Within r2SCAN+U shifted to the HSE06 gap, GeMnO$_5$Sn (space group C2/c) is found to have a principal index of refraction at λ = 589 nm with vibration direction 11° from c of 1.88, a real part of the refractive index at 589 nm with the electric field 35° off the a axis of 1.89 and a refractive index along the b axis at 589 nm of 1.92.
As measured, NbO2 (tetragonal, I41/a) has a longitudinal speed of sound of 7.877 km/s (298 K, Hill average from single-crystal constants, ultrasonic pulse), a transverse speed of sound of 4.041 km/s (296 K, Hill average from single-crystal constants, ultrasonic pulse) and a Debye temperature of 597.1 K (298 K, from elastic constants, Hill average from single-crystal constants, ultrasonic pulse). Within r2SCAN, niobium dioxide (space group C2) (remark: metallic, and in good metals electrons carry most of the heat) is found to have a Pugh ratio (K/G) of 2.25, a longitudinal speed of sound of 6.65 km/s, a shear sound velocity of 3.51 km/s, an average speed of sound of 3.93 km/s, a Θ$_D$ of 499 K and a κ$_{ph}$,min of 1.4 W/mK.
Cs4Fe3F10 (space group Cmce) was studied in r2SCAN+U, where its average net Bader charge per Cs atom equals 0.92 e, its average net Bader charge per Fe atom equals 1.56 e and its average net Bader charge per F atom equals -0.84 e.
Within r2SCAN, HfSnZr$_2$ (space group P4/mmm) is found to have a Hf 5d contribution to N(E$_F$) in states per eV per Hf atom of 0.69, a Zr 4d contribution to N(E$_F$) in states per eV per Zr atom of 1.09, a Sn 5s contribution to N(E$_F$) in states per eV per Sn atom of 0.017 and a Sn 5p contribution to N(E$_F$) in states per eV per Sn atom of 0.35.
BiPtTe (space group Pmn2$_1$) was studied in r2SCAN+rVV10, where its formation energy from the elements equals -0.35 eV/atom.
B$_2$RuV$_2$ (space group P4/mbm) was studied in r2SCAN, where its V 3d contribution to N(E$_F$) in states per eV per V atom equals 1.25, its Ru 4d contribution to N(E$_F$) in states per eV per Ru atom equals 0.75 and its B 2p contribution to N(E$_F$) in states per eV per B atom equals 0.075.
Within r2SCAN+rVV10, Fr$_2$LiCmBr$_6$ (space group Fm-3m) is found to have a volume per atom of 34.3 Å³ per atom.
Al$_3$Zn (space group Cmmm) was studied in r2SCAN, where its ⟨V$_{Bader}$⟩(Zn) equals 17.1 Å³ and its ⟨V$_{Bader}$⟩(Al) equals 15.1 Å³.
K2NaHgF6 (space group P21/c) was studied in HSE06, where its calculated minimum direct band gap equals 1.39 eV and its calculated SOC-corrected band gap equals 1.41 eV.
bcc molybdenum was studied in r2SCAN, where its interband contribution to ε$_2$ at 3 eV equals 25 and its interband contribution to ε$_2$ at 5 eV equals 19.
Within r2SCAN, Ba$_5$Bi$_5$O$_{13}$ (space group C2) is found to have a m$_h$* (8° from c) of 0.31 m₀, a hole effective mass along b of 0.75 m₀ and a hole effective mass m$_h$* at 8° from the (100) normal of 0.96 m₀.
Within r2SCAN, B$_4$MgNb (space group P6/mmm) is found to have a Nb 4d orbital occupancy per atom of 4.0, a normalized first moment of the occupied Nb 4d projected density of states about E$_F$ of -4.02 eV, a B 2p orbital occupancy per atom of 2.7 and a normalized first moment of the occupied B 2p projected density of states about E$_F$ of -4.92 eV.